1. Ge-substituted α-PbO2-type TiO2 (2 Ge_Ti per 8 f.u.), one quasi-random cell, stress-free, space group Pc: r2SCAN+rVV10 (remark: not checked against measurements; the α-PbO2-type cell's phonons weren't tested) mean distance between titanium and its coordinating neighbours 1.940 angstrom, effective number of neighbours coordinating titanium 5.6, mean distance between germanium and its coordinating neighbours 1.899 angstrom, effective number of neighbours coordinating germanium 5.9
2. lanthanum- and antimony-doped TiO2 anatase (1 La and 1 Sb in place of titanium in 8 formula units), lowest arrangement found, stress-free, space group P1: r2SCAN+rVV10 (remark: not checked against measurements) mean distance between titanium and its coordinating neighbours 1.932 angstrom, shortest Ti–ligand distance 1.716 angstrom, effective number of neighbours coordinating titanium 5.4, largest deviation of Ti from its ideal lattice site 0.29 angstrom, mean distance between lanthanum and its coordinating neighbours 2.345 angstrom, shortest La–ligand distance 2.263 angstrom